[LDA on PBEsol geometries] Al2Cu [I4/mcm], random distribution of interstitial hydrogen, c = 6.2/100 per lattice site: density of states at the Fermi level = 0.30 states/(eV atom)
[transition-state theory on rev-vdW-DF2//r2SCAN+rVV10] amorphous Si3N4 with 4.3 NH2 and 4.3 NH per nm², reaction N-H* + MoO2Cl2 → N-MoO2Cl* + HCl at a full inhibitor layer of hexafluoroacetylacetone (enol) (bound by Hhfac + NH2* → C5HO2F6* + NH3; 1.7 per nm²), 1.16 nm² cell, gas at 10 Pa (remark: not checked against measurements; its edge-sharing tetrahedra may be unusually reactive; one patch of a glass that a learned potential made; the slab has a lower form; with estimated vibrations): Arrhenius activation energy of the reaction from the adsorbed state (400 °C) = 0.96 eV, log10 of the rate constant of the reaction from the adsorbed state in s⁻¹ (400 °C) = 4.2, log10 of the reverse rate constant in s⁻¹ (400 °C) = 10.4, log10 of the reaction probability per collision (400 °C) = -10.8
[rev-vdW-DF2] clean Si(111)-2×2 with adatoms, band of the Si-Si stretch of SiH2 bonded to C and Si (mixed with the motion of the slab's own bonds; one mode per cell) at the reacting site after the step SiH3CH3(g) → SiH2CH3* + H* (at an adatom and the nearest rest atom (bare Si and bare Si)), cell area 1.5 nm² (remark: the product may have lower forms): mean length of the stretching bonds = 2.362 Å
[PBEsol (partly with r2SCAN force constants) + T-matrix and Boltzmann transport] 4H-SiC, P incorporated on the C sublattice, 1×10²⁰ cm⁻³ defects of charge +1 on quasi-cubic C sites of the 4H lattice, mean over crystal directions, ignoring scattering by free carriers (remark: the same calculation in r2SCAN missed its lab check on dopants that give free carriers; the defect's scattering is probably a little low): reduction of the lattice thermal conductivity at 300 K = 35 %, added thermal resistivity at 300 K = 1.3 m K/kW
[rev-vdW-DF2] reaction CH2CHC(C)O* + O* → CHCHC(C)O* + OH* on the Mo(321) surface: C-H distance in the transition state (breaking bond) = 1.39 Å, H-O distance in the transition state (forming bond) = 1.25 Å, magnitude of the transition state's imaginary frequency (rigid slab) = 1391 cm-1, net Bader charge on the adsorbate in the transition state = -3.12 e, zero-point correction to the forward barrier = -0.18 eV
[r2SCAN + SOC] A15 Mo3Ge, at the r2SCAN equilibrium geometry: product ρλ of resistivity and mean free path (constant mean free path) = 9.56 ×10⁻¹⁶ Ω m²
[HSE06-D3(BJ)//r2SCAN+rVV10 with a CCSD(T) cluster correction] hydrogen-terminated (100) surface of Si0.5Ge0.5 (2×1 reconstruction, one H per dimer atom), reaction Si-H* + TiCl4 → Si-TiCl3* + HCl (ligand exchange on a hydrogen-ended surface), 1.22 nm² surface cell (remark: not checked against measurements; one random arrangement of the alloy): adsorption energy before reaction (negative if bound) = -0.56 eV, reaction energy (from the separated reactants to the separated products) = 0.80 eV, reaction energy (from the separated reactants to the adsorbed products, before desorption) = 0.63 eV, desorption energy of the gaseous product = 0.17 eV
[harmonic transition-state theory on rev-vdW-DF2] Ir(C2H5)F5(ads) → Ir(C2H4)F5(ads) + H(ads) on IrAl(110) with mixed Al/Ir termination (remark: this method missed its lab check on barriers; the path may rise further; only an estimate, as no saddle converged; further bonds break past the saddle): log10 of the forward rate constant in s⁻¹ (200 °C) = 11.2, log10 of the forward rate constant in s⁻¹ (300 °C) = 11.2, log10 of the forward rate constant in s⁻¹ (400 °C) = 11.2, log10 of the backward rate constant in s⁻¹ (300 °C, per site at unit coverages) = 5.3
[PBEsol ΔSCF on HSE06 geometries] Al2O3 on (0001) GaN, mean line of the regular N atoms inside the GaN in a stack (remark: one small model of the interface; the glass has partly ordered): core-level N 1s binding energy (from the valence band maximum of GaN, calibrated to one measured line) = 396.20 eV
[GGA-PBEsol] CsCl-type AlRu, Sb incorporated on the Ru sublattice (remark: not checked against measurements): isotropic principal value of the elastic dipole (positive if it expands the crystal) = 12.4 eV
[rev-vdW-DF2] Si-terminated IrSi(011) slab (axes b < a < c) carrying adsorbed HN(CH3)2: zero-point energy change on adsorption = 0.09 eV, net Bader charge on the adsorbate = 0.00 e, work function change on adsorption (one adsorbate per 1.57 nm²) = -0.89 eV, highest harmonic wavenumber of the adsorbate = 3277 cm-1
[HSE06-D3(BJ)//r2SCAN+rVV10] (110) surface of NiF2, reaction Ni(CH3)* + F* + Al(CH3)3(g) → Ni(CH3)2* + AlF(CH3)2(g) at a top Ni atom (originally bonded to 5 F), 1.20 nm² surface cell (remark: not checked against measurements; includes a rearrangement of the surface): reaction energy of the ligand's uptake = 0.91 eV